DFT results

Within the Boltzmann equation for a metal (on r2SCAN's electron-phonon coupling, with PBEsol's spin-orbit correction), Y4Bi3Te3 (space group P4mm) (spin-orbit: if heavy) is found to have a phonon contribution to the electrical resistivity at 300 K at the r2SCAN level, with any spin-orbit coupling (SOC) correction included of 26.16 micro-ohm cm, an e-ph-limited resistivity at 300 K, minimised over current direction of 17.53 micro-ohm cm, a ratio of the largest to the smallest principal resistivity of 97.54, a r2SCAN electron mean free path at 300 K, including any spin-orbit correction of 12.5 nm, a τ_Drude (300 K, r2SCAN, SOC-corrected where applicable) of 13.8 fs and an electrical resistivity of a square nanowire 8 nm wide at 300 K (r2SCAN, with any SOC correction) of 50.8 micro-ohm cm.
Within phonons alone in r2SCAN, at 300 K, Sc4O5 (space group I4/m, no. 87) (spin-orbit: if heavy) is found to have a phonon contribution to the electrical resistivity at 300 K at the r2SCAN level, with any spin-orbit coupling (SOC) correction included of 30.00 micro-ohm cm and a r2SCAN electron mean free path at 300 K, including any spin-orbit correction of 5.1 nm.
Within phonons alone in r2SCAN, at 300 K, Sr2Y2N3 (space group R-3m, no. 166) (spin-orbit: if heavy) is found to have a phonon contribution to the electrical resistivity at 300 K at the r2SCAN level, with any spin-orbit coupling (SOC) correction included of 6.49 micro-ohm cm and a r2SCAN electron mean free path at 300 K, including any spin-orbit correction of 99.6 nm.
Ni2B (dinickel boride) (space group I4/mcm, no. 140) (spin-orbit: if heavy) was studied in phonons alone in r2SCAN, at 300 K, where its phonon contribution to the electrical resistivity at 300 K at the r2SCAN level, with any spin-orbit coupling (SOC) correction included equals 8.13 micro-ohm cm and its r2SCAN electron mean free path at 300 K, including any spin-orbit correction equals 10.8 nm.
Th3Si2Se (space group Immm) (spin-orbit: if heavy) was studied in the Boltzmann equation for a metal (on r2SCAN's electron-phonon coupling, with PBEsol's spin-orbit correction), where its phonon contribution to the electrical resistivity at 300 K at the r2SCAN level, with any spin-orbit coupling (SOC) correction included equals 22.95 micro-ohm cm, its phonon-limited resistivity at 300 K along the most conductive direction (r2SCAN, with any spin-orbit correction) equals 18.72 micro-ohm cm, its resistivity along the most resistive direction divided by that along the least resistive (r²SCAN, any spin-orbit correction included) equals 1.59, its r2SCAN electron mean free path at 300 K, including any spin-orbit correction equals 7.7 nm, its Drude scattering time τ at 300 K equals 12.6 fs and its electrical resistivity of a square nanowire 8 nm wide at 300 K (r2SCAN, with any SOC correction) equals 28.9 micro-ohm cm.
Within phonons alone in r2SCAN, at 300 K, Mg2NiZnGeSi (space group Pmm2, no. 25) (spin-orbit: if heavy) is found to have a phonon contribution to the electrical resistivity at 300 K at the r2SCAN level, with any spin-orbit coupling (SOC) correction included of 11.03 micro-ohm cm and a r2SCAN electron mean free path at 300 K, including any spin-orbit correction of 12.9 nm.
ThIrPd2 (space group P4/mmm, no. 123) (spin-orbit: if heavy) was studied in the Boltzmann equation for a metal (on r2SCAN's electron-phonon coupling, with PBEsol's spin-orbit correction), where its phonon contribution to the electrical resistivity at 300 K at the r2SCAN level, with any spin-orbit coupling (SOC) correction included equals 20.58 micro-ohm cm, its phonon-limited resistivity at 300 K along the most conductive direction (r2SCAN, with any spin-orbit correction) equals 17.14 micro-ohm cm, its resistivity along the most resistive direction divided by that along the least resistive (r²SCAN, any spin-orbit correction included) equals 2.01, its r2SCAN electron mean free path at 300 K, including any spin-orbit correction equals 9.9 nm, its τ_Drude (300 K, r2SCAN, SOC-corrected where applicable) equals 14.2 fs and its electrical resistivity of a square nanowire 8 nm wide at 300 K (r2SCAN, with any SOC correction) equals 24.6 micro-ohm cm.
AuCu3-type ScGa3 (spin-orbit: if heavy) was studied in phonons alone in r2SCAN, at 300 K, where its phonon contribution to the electrical resistivity at 300 K at the r2SCAN level, with any spin-orbit coupling (SOC) correction included equals 12.63 micro-ohm cm and its r2SCAN electron mean free path at 300 K, including any spin-orbit correction equals 8.2 nm.
ScHf2N3 (space group I4/mmm) (spin-orbit: if heavy) was studied in the Boltzmann equation for a metal (on r2SCAN's electron-phonon coupling, with PBEsol's spin-orbit correction), where its phonon contribution to the electrical resistivity at 300 K at the r2SCAN level, with any spin-orbit coupling (SOC) correction included equals 12.64 micro-ohm cm, its phonon-limited resistivity at 300 K along the most conductive direction (r2SCAN, with any spin-orbit correction) equals 11.98 micro-ohm cm, its resistivity along the most resistive direction divided by that along the least resistive (r²SCAN, any spin-orbit correction included) equals 1.19, its r2SCAN electron mean free path at 300 K, including any spin-orbit correction equals 8.5 nm, its τ_Drude (300 K, r2SCAN, SOC-corrected where applicable) equals 7.9 fs and its electrical resistivity of a square nanowire 8 nm wide at 300 K (r2SCAN, with any SOC correction) equals 22.7 micro-ohm cm.
Mg2N (space group R-3m) (spin-orbit: if heavy) was studied in phonons alone in r2SCAN, at 300 K, where its phonon contribution to the electrical resistivity at 300 K at the r2SCAN level, with any spin-orbit coupling (SOC) correction included equals 24.07 micro-ohm cm and its r2SCAN electron mean free path at 300 K, including any spin-orbit correction equals 8.9 nm.
CoNi2Si6 (space group P-3m1) (spin-orbit: if heavy) was studied in phonons alone in r2SCAN, at 300 K, where its phonon contribution to the electrical resistivity at 300 K at the r2SCAN level, with any spin-orbit coupling (SOC) correction included equals 6.44 micro-ohm cm and its electron MFP at 300 K equals 31.8 nm.
BeB7P8 (space group F-43m, no. 216) (spin-orbit: if heavy) was studied in phonons alone in r2SCAN, at 300 K, where its phonon contribution to the electrical resistivity at 300 K at the r2SCAN level, with any spin-orbit coupling (SOC) correction included equals 29.14 micro-ohm cm and its r2SCAN electron mean free path at 300 K, including any spin-orbit correction equals 9.5 nm.
Within phonons alone in r2SCAN, at 300 K, NaAgAl3Si (space group P4/nmm, no. 129) (spin-orbit: if heavy) is found to have a phonon contribution to the electrical resistivity at 300 K at the r2SCAN level, with any spin-orbit coupling (SOC) correction included of 20.61 micro-ohm cm and a r2SCAN electron mean free path at 300 K, including any spin-orbit correction of 15.2 nm.
InMoS2 (space group R-3m, no. 166) (spin-orbit: if heavy) was studied in phonons alone in r2SCAN, at 300 K, where its phonon contribution to the electrical resistivity at 300 K at the r2SCAN level, with any spin-orbit coupling (SOC) correction included equals 69.47 micro-ohm cm and its r2SCAN electron mean free path at 300 K, including any spin-orbit correction equals 3.4 nm.
Within phonons alone in r2SCAN, at 300 K, Ti5InGaC3 (space group R3m) (spin-orbit: if heavy) is found to have a phonon contribution to the electrical resistivity at 300 K at the r2SCAN level, with any spin-orbit coupling (SOC) correction included of 16.90 micro-ohm cm and a r2SCAN electron mean free path at 300 K, including any spin-orbit correction of 12.3 nm.
Within phonons alone in r2SCAN, at 300 K, Y2ZrN3 (space group P-3m1, no. 164) (spin-orbit: if heavy) is found to have a phonon contribution to the electrical resistivity at 300 K at the r2SCAN level, with any spin-orbit coupling (SOC) correction included of 21.12 micro-ohm cm and a r2SCAN electron mean free path at 300 K, including any spin-orbit correction of 9.0 nm.